Simulation summary

Q: What does r²SCAN+U give for MgCrF5 [P21/c]?
A: The shear modulus is 40.5 GPa, the Young's modulus is 97.5 GPa, the Poisson ratio is 0.20, the density is 3.44 g/cm³, the hydrostatic bulk modulus is 51.5 GPa and the universal anisotropy index is 1.2.

Q: What does DFT-r2SCAN give for monoclinic Cu2MnSnSe2S2 [C2, monoclinic]?
A: The shear modulus is 23.6 GPa, the Young's modulus is 63.3 GPa, the Poisson ratio is 0.34, the density is 4.95 g/cm³, the hydrostatic bulk modulus is 66.1 GPa and the universal anisotropy index is 0.92.

Q: What does DFT-r2SCAN give for MoRuGe [P-6m2]?
A: The shear modulus is 98.3 GPa, the Young's modulus is 261 GPa, the Poisson ratio is 0.33, the density is 10.3 g/cm³, the hydrostatic bulk modulus is 249 GPa and the universal anisotropy index is 0.93.

Q: What does DFT-r2SCAN give for orthorhombic CaPtZn2Ga [Imm2, orthorhombic]?
A: The shear modulus is 20.0 GPa, the Young's modulus is 55.4 GPa, the Poisson ratio is 0.39, the density is 7.86 g/cm³, the hydrostatic bulk modulus is 77.0 GPa and the universal anisotropy index is 0.75.